{"formula": "reaction Co(iPr-amd)2(g) + 2 SiH3CH3(g) → CoSi2(s) + 2 CH3CCH(g) + 4 CH3CN(g) + 2 C2H4(g) + 9 H2(g)", "case": "iPr-amd: N,N'-diisopropylacetamidinate", "xc": "optB88-vdW//rev-vdW-DF2", "remark": "this method missed its lab check, putting depositions too far uphill", "reaction energy (electronic) [eV]": 10.53, "reaction free energy ΔG(T = 200 °C, p_i = 1 bar for each gas) [eV]": -1.00, "reaction free energy ΔG(T = 300 °C, p_i = 1 bar for each gas) [eV]": -2.99, "reaction free energy ΔG(T = 400 °C, p_i = 1 bar for each gas) [eV]": -4.98}
{"formula": "the reaction 4/3 RuOF4(g) + 4/3 SiH4(g) → Ru(s) + 1/3 RuO4(g) + 4/3 SiF4(g) + 8/3 H2(g)", "xc": "rev-vdW-DF2", "remark": "this method missed its lab check, putting depositions too far uphill", "reaction energy (electronic) [eV]": -11.03, "reaction free energy ΔG(T = 200 °C, p_i = 1 bar for each gas) [eV]": -11.79, "reaction free energy ΔG(T = 300 °C, p_i = 1 bar for each gas) [eV]": -11.93, "reaction free energy ΔG(T = 400 °C, p_i = 1 bar for each gas) [eV]": -12.09}
{"formula": "reaction Sc(Me-amd)Cp2(g) + 3 AlH3(N(CH3)3)(g) → Al3Sc(s) + 12/5 CpH(g) + 3 N(CH3)3(g) + 2 HCN(g) + 29/5 H2(g)", "case": "Me-amd: N,N'-dimethylacetamidinate", "xc": "r2SCAN+rVV10//rev-vdW-DF2", "remark": "this method missed its lab check, putting depositions too far uphill", "reaction energy (electronic) [eV]": 7.24, "reaction free energy ΔG(T = 200 °C, p_i = 1 bar for each gas) [eV]": 0.74, "reaction free energy ΔG(T = 300 °C, p_i = 1 bar for each gas) [eV]": -0.45, "reaction free energy ΔG(T = 400 °C, p_i = 1 bar for each gas) [eV]": -1.64}
{"formula": "the reaction IrH(PF3)4(g) + 9/2 N2O(g) → Ir(s) + 4 POF3(g) + 9/2 N2(g) + 1/2 H2O(g)", "xc": "rev-vdW-DF2", "remark": "this method missed its lab check, putting depositions too far uphill", "reaction energy (electronic) [eV]": -11.53, "reaction free energy ΔG(T = 200 °C, p_i = 1 bar for each gas) [eV]": -14.08, "reaction free energy ΔG(T = 300 °C, p_i = 1 bar for each gas) [eV]": -14.56, "reaction free energy ΔG(T = 400 °C, p_i = 1 bar for each gas) [eV]": -15.04}
{"formula": "the reaction RhF6(g) + 3 HCHO(g) → Rh(s) + 3 CO(g) + 6 HF(g)", "xc": "r2SCAN+rVV10//rev-vdW-DF2", "remark": "this method missed its lab check, putting depositions too far uphill", "reaction energy (electronic) [eV]": -5.92, "reaction free energy ΔG(T = 200 °C, p_i = 1 bar for each gas) [eV]": -9.42, "reaction free energy ΔG(T = 300 °C, p_i = 1 bar for each gas) [eV]": -10.12, "reaction free energy ΔG(T = 400 °C, p_i = 1 bar for each gas) [eV]": -10.82}
{"formula": "reaction Mo((CH3)3CN)2(N(CH3)2)2(g) + 4 SiH2I2(g) → MoSi2(s) + 2 CH3C(CH2)CH3(g) + 2 SiI4(g) + 2 CH3NCH2(g) + 6 H2(g) + N2(g)", "xc": "RPBE//rev-vdW-DF2", "remark": "this method missed its lab check, putting depositions too far uphill", "reaction energy (electronic) [eV]": 1.48, "reaction free energy ΔG(T = 200 °C, p_i = 1 bar for each gas) [eV]": -4.18, "reaction free energy ΔG(T = 300 °C, p_i = 1 bar for each gas) [eV]": -5.18, "reaction free energy ΔG(T = 400 °C, p_i = 1 bar for each gas) [eV]": -6.19}
{"formula": "the reaction Mo(C6H6)2(g) → Mo(s) + 2 C6H6(g)", "xc": "optB88-vdW//rev-vdW-DF2", "remark": "this method missed its lab check, putting depositions too far uphill", "reaction energy (electronic) [eV]": -1.60, "reaction free energy ΔG(T = 200 °C, p_i = 1 bar for each gas) [eV]": -2.37, "reaction free energy ΔG(T = 300 °C, p_i = 1 bar for each gas) [eV]": -2.53, "reaction free energy ΔG(T = 400 °C, p_i = 1 bar for each gas) [eV]": -2.69}
{"formula": "reaction WOCl4(g) + 2 SiCl4(g) + 7 H2(g) → WSi2(s) + 12 HCl(g) + H2O(g)", "xc": "RPBE//rev-vdW-DF2", "remark": "this method missed its lab check, putting depositions too far uphill", "reaction energy (electronic) [eV]": 5.80, "reaction free energy ΔG(T = 200 °C, p_i = 1 bar for each gas) [eV]": 3.61, "reaction free energy ΔG(T = 300 °C, p_i = 1 bar for each gas) [eV]": 3.11, "reaction free energy ΔG(T = 400 °C, p_i = 1 bar for each gas) [eV]": 2.62}
{"formula": "reaction Rh(acac)(CO)2(g) + 2 SiH2Cl2(g) → RhSi(s) + CH3CCH(g) + SiCl2(g) + CH2CO(g) + 2 CO(g) + 1/2 H2(g) + 2 HCl(g) + H2O(g)", "case": "acac: acetylacetonate", "xc": "RPBE//rev-vdW-DF2", "remark": "this method missed its lab check, putting depositions too far uphill", "reaction energy (electronic) [eV]": 5.13, "reaction free energy ΔG(T = 200 °C, p_i = 1 bar for each gas) [eV]": 0.88, "reaction free energy ΔG(T = 300 °C, p_i = 1 bar for each gas) [eV]": 0.08, "reaction free energy ΔG(T = 400 °C, p_i = 1 bar for each gas) [eV]": -0.73}
{"formula": "the reaction Ni(PF3)4(g) + 1/2 [Al(N(CH3)2)3]2(g) → NiAl(s) + 4 PF3(g) + 3 CH3NCH2(g) + 3/2 H2(g)", "xc": "optB88-vdW//rev-vdW-DF2", "remark": "this method missed its lab check, putting depositions too far uphill", "reaction energy (electronic) [eV]": 6.12, "reaction free energy ΔG(T = 200 °C, p_i = 1 bar for each gas) [eV]": 0.05, "reaction free energy ΔG(T = 300 °C, p_i = 1 bar for each gas) [eV]": -1.04, "reaction free energy ΔG(T = 400 °C, p_i = 1 bar for each gas) [eV]": -2.12}
{"formula": "reaction Ir(EtCp)(cod)(g) + AlCl3(g) + 6 H2(g) → IrAl(s) + 15/2 C2H4(g) + 3 HCl(g)", "case": "cod: 1,5-cyclooctadiene", "xc": "rev-vdW-DF2", "remark": "this method missed its lab check, putting depositions too far uphill", "reaction energy (electronic) [eV]": 3.42, "reaction free energy ΔG(T = 200 °C, p_i = 1 bar for each gas) [eV]": 0.78, "reaction free energy ΔG(T = 300 °C, p_i = 1 bar for each gas) [eV]": 0.16, "reaction free energy ΔG(T = 400 °C, p_i = 1 bar for each gas) [eV]": -0.44}
{"formula": "TiSi₂(s) formation via TiF₄(g) + 4/3 Si₃H₈(g) → TiSi₂(s) + 2 SiF₂(g) + 16/3 H₂(g)", "xc": "rev-vdW-DF2", "remark": "this method missed its lab check, putting depositions too far uphill", "reaction energy (electronic) [eV]": 1.22, "reaction free energy ΔG(T = 200 °C, p_i = 1 bar for each gas) [eV]": -1.69, "reaction free energy ΔG(T = 300 °C, p_i = 1 bar for each gas) [eV]": -2.23, "reaction free energy ΔG(T = 400 °C, p_i = 1 bar for each gas) [eV]": -2.78}
{"formula": "reaction NiCp2(g) + 4 SiH2I2(g) → NiSi2(s) + 2 CpH(g) + 2 SiI4(g) + 3 H2(g)", "xc": "r2SCAN+rVV10//rev-vdW-DF2", "remark": "this method missed its lab check, putting depositions too far uphill", "reaction energy (electronic) [eV]": -1.87, "reaction free energy ΔG(T = 200 °C, p_i = 1 bar for each gas) [eV]": -2.56, "reaction free energy ΔG(T = 300 °C, p_i = 1 bar for each gas) [eV]": -2.71, "reaction free energy ΔG(T = 400 °C, p_i = 1 bar for each gas) [eV]": -2.86}
{"formula": "reaction 8/7 MoSi2(s) + MoCl4(g) → 3/7 Mo5Si3(s) + SiCl4(g)", "xc": "r2SCAN+rVV10//rev-vdW-DF2", "remark": "this method missed its lab check, putting depositions too far uphill", "reaction energy (electronic) [eV]": -2.03, "reaction free energy ΔG(T = 200 °C, p_i = 1 bar for each gas) [eV]": -1.86, "reaction free energy ΔG(T = 300 °C, p_i = 1 bar for each gas) [eV]": -1.82, "reaction free energy ΔG(T = 400 °C, p_i = 1 bar for each gas) [eV]": -1.79}
{"formula": "reaction Co(acac)3(g) + 1/2 Si2H6(g) → CoSi(s) + 9/4 CH3CHCHC(CH3)O(g) + 15/4 CO(g) + 3 H2(g)", "case": "acac: acetylacetonate", "xc": "RPBE//rev-vdW-DF2", "remark": "this method missed its lab check, putting depositions too far uphill", "reaction energy (electronic) [eV]": 3.30, "reaction free energy ΔG(T = 200 °C, p_i = 1 bar for each gas) [eV]": -2.99, "reaction free energy ΔG(T = 300 °C, p_i = 1 bar for each gas) [eV]": -4.14, "reaction free energy ΔG(T = 400 °C, p_i = 1 bar for each gas) [eV]": -5.28}
{"formula": "reaction 2 Ni(Me-amd)2(g) + SiH2Cl2(g) → Ni2Si(s) + 3 HMe-amd(g) + CH3NCCH2(g) + HCN(g) + 2 HCl(g)", "case": "HMe-amd: N,N'-dimethylacetamidine, Me-amd: N,N'-dimethylacetamidinate", "xc": "rev-vdW-DF2", "remark": "this method missed its lab check, putting depositions too far uphill", "reaction energy (electronic) [eV]": 0.84, "reaction free energy ΔG(T = 200 °C, p_i = 1 bar for each gas) [eV]": -2.20, "reaction free energy ΔG(T = 300 °C, p_i = 1 bar for each gas) [eV]": -2.79, "reaction free energy ΔG(T = 400 °C, p_i = 1 bar for each gas) [eV]": -3.38}
{"formula": "reaction Ta(CH3O)5(g) + 2 SiHCl3(g) → TaSi2(s) + 5 CO(g) + 11/2 H2(g) + 6 HCl(g)", "xc": "RPBE//rev-vdW-DF2", "remark": "this method missed its lab check, putting depositions too far uphill", "reaction energy (electronic) [eV]": 13.27, "reaction free energy ΔG(T = 200 °C, p_i = 1 bar for each gas) [eV]": 2.93, "reaction free energy ΔG(T = 300 °C, p_i = 1 bar for each gas) [eV]": 1.17, "reaction free energy ΔG(T = 400 °C, p_i = 1 bar for each gas) [eV]": -0.59}
{"formula": "reaction 7 AlH3(N(CH3)3)(g) + TiCl4(g) → Al3Ti(s) + 4 AlH2Cl(g) + 7 N(CH3)3(g) + 13/2 H2(g)", "xc": "r2SCAN+rVV10//rev-vdW-DF2", "remark": "this method missed its lab check, putting depositions too far uphill", "reaction energy (electronic) [eV]": 3.11, "reaction free energy ΔG(T = 200 °C, p_i = 1 bar for each gas) [eV]": -3.41, "reaction free energy ΔG(T = 300 °C, p_i = 1 bar for each gas) [eV]": -4.64, "reaction free energy ΔG(T = 400 °C, p_i = 1 bar for each gas) [eV]": -5.88}
{"formula": "reaction 1.321 TaSi2(s) + TaCl5(g) → 0.4643 Ta5Si3(s) + 5/4 SiCl4(g)", "xc": "r2SCAN+rVV10//rev-vdW-DF2", "remark": "this method missed its lab check, putting depositions too far uphill", "reaction energy (electronic) [eV]": -0.38, "reaction free energy ΔG(T = 200 °C, p_i = 1 bar for each gas) [eV]": -0.45, "reaction free energy ΔG(T = 300 °C, p_i = 1 bar for each gas) [eV]": -0.47, "reaction free energy ΔG(T = 400 °C, p_i = 1 bar for each gas) [eV]": -0.48}
{"formula": "reaction Ti(C6H6)2(g) + Al(CH3)3(g) → TiAl(s) + 2 C6H6(g) + 3/4 C2H4(g) + 3/2 CH4(g)", "xc": "r2SCAN+rVV10//rev-vdW-DF2", "remark": "this method missed its lab check, putting depositions too far uphill", "reaction energy (electronic) [eV]": -0.91, "reaction free energy ΔG(T = 200 °C, p_i = 1 bar for each gas) [eV]": -2.00, "reaction free energy ΔG(T = 300 °C, p_i = 1 bar for each gas) [eV]": -2.23, "reaction free energy ΔG(T = 400 °C, p_i = 1 bar for each gas) [eV]": -2.45}